Calculated properties

La6MnTe2 (space group P-62m) by r2SCAN => V/N 32.6 Å3/atom
BaC2O4·H2O (space group C2/m) by r2SCAN+rVV10 => net spin moment 0.00 μ_B/atom
VMnO3 (space group Cmcm) by r2SCAN+U => V/N 14.8 Å3/atom
HfVZn2 (space group P3m1) by r2SCAN => site magnetic moment (max.) 2.55 μB, magnetisation μ_0M 0.00 T, magnitude of the spin polarization at the Fermi level 0.00 %
Ni2SbP (space group Pnma) by r2SCAN+rVV10 => mass density 7.66 g cm⁻³, ΔE vs. competing phases 43 meV/atom, E_coh 4.40 eV/atom, density of states at the Fermi level 0.49 per eV per atom
Ga2GeO5 (space group Pnnm) by r2SCAN+U => ΔE_f -1.99 eV/atom
Y5C (space group R-3m) by r2SCAN => mass density 4.45 g cm⁻³, ΔE vs. competing phases 3 meV/atom, E_coh 4.91 eV/atom, density of states at the Fermi level 0.61 per eV per atom
HfCo2Ge (space group Fm-3m), (331) surface plane by r2SCAN => surface energy σ 2.27 J m-2